Simulation summary

We ran ωB97M-V//r²SCAN+rVV10 on the reaction GeCl4 → GeCl3* + Cl* on amorphous HfO2 surface with an OH density of 6.7 nm⁻² (simulation cell cross-section 1.19 nm²) (remark: r2SCAN+rVV10 missed its lab check on barriers; a higher saddle may lie on the way; a lower path may exist; one patch of a glass that a learned potential made) and found that its ΔE‡ (from the adsorbed state) is 0.57 eV and its saddle-point energy relative to the isolated reactants is -0.75 eV.
We ran optB88-vdW//r²SCAN+rVV10 on the reaction [C3H7O]* + MoCl5 → Cl* + [C3H7O]MoCl4 at a full inhibitor layer of isopropanol (bound by iPrOH → C3H7O* + ½ H2; 5.0 per nm²) on bare TiN(100) (1.78 nm² cell) (remark: not checked against measurements; from a constrained structure, not a true saddle; the adsorbed precursor is ionized, so this holds only at about one per cell) and found that its ΔE‡ (from the adsorbed state) is 2.99 eV.
We ran r²SCAN+rVV10 on the reaction Ru(acac)(CO)2* + H2 → RuH(CO)2* + Hacac on methylated amorphous SiO2 (a model of SiOCH), with 2.8 Si-CH3 and 1.4 OH per nm², carrying the product of O-H* + Ru(acac)2(CO)2 → O-Ru(acac)(CO)2* + Hacac (simulation cell cross-section 1.45 nm²) (remark: not checked against measurements; one patch of a glass that a learned potential made; the slab may have a lower form) and found that its ΔE‡ (from the adsorbed state) is 0.86 eV, its saddle-point energy relative to the isolated reactants is 0.31 eV, its reaction energy to the adsorbed products, relative to the separated reactants is -0.79 eV, its ΔE, separated reactants → separated products is 0.73 eV, its overall energy change from isolated reactants to isolated products (with annealing of the surface) is 0.61 eV and its E_des of the gaseous product is 1.52 eV.
We ran optB88-vdW//r²SCAN+rVV10 on the reaction Hf(OtBu)4 → Hf(OtBu)3* + OtBu* (Hf(OtBu)4 = tetrakis(tert-butoxo)hafnium) on Ru(0001), with a quarter layer of O in hcp hollows (2×2) (1.76 nm² cell) (remark: r2SCAN+rVV10 missed its lab check on barriers; includes a rearrangement of the surface; the saddle covers only part of the step; the saddle may be that of another motion) and found that its ΔE‡ (from the adsorbed state) is 0.35 eV.
We ran r²SCAN+rVV10 on the reaction N-H* + HfCp(NMe2)3 → N-Hf(C5H5)(NMe2)2* + HNMe2 (HfCp(NMe2)3 = (cyclopentadienyl)tris(dimethylamido)hafnium) on amorphous Si3N4 film surface with NH2 and NH site densities of 4.3 and 4.3 nm⁻², respectively (simulation cell cross-section 1.16 nm²) (remark: this method missed its lab check on barriers; a lower, reacted state exists; its edge-sharing tetrahedra may be unusually reactive; one patch of a glass that a learned potential made; the slab has a lower form) and found that its ΔE‡ (from the adsorbed state) is 0.61 eV.
We ran rev-vdW-DF2//r²SCAN+rVV10 on the reaction N-H* + HfCl4 → N-HfCl3* + HCl on NH2/H-terminated Si(100)-(2×1) (one of each per dimer, all NH2 on the same side of the dimer row) (simulation cell cross-section 1.18 nm²) (remark: r2SCAN+rVV10 missed its lab check on barriers) and found that its ΔE‡ (from the adsorbed state) is 0.98 eV and its saddle-point energy relative to the isolated reactants is -0.62 eV.
When the reaction Ru(tmm)(CO)3 → C7H5O3Ru* + H* (by C-H scission, on the surface's metal atoms; Ru(tmm)(CO)3 = tricarbonyl(trimethylenemethane)ruthenium) on O-precovered Mo(110) (θ = 0.5 ML, threefold hollows, 2×1 structure) (simulation cell cross-section 1.12 nm²) is calculated with RPBE//r²SCAN+rVV10 (remark: r2SCAN+rVV10 missed its lab check on barriers; a lower, reacted state exists; the saddle may be that of another motion), the ΔE‡ (from the adsorbed state) is 0.41 eV.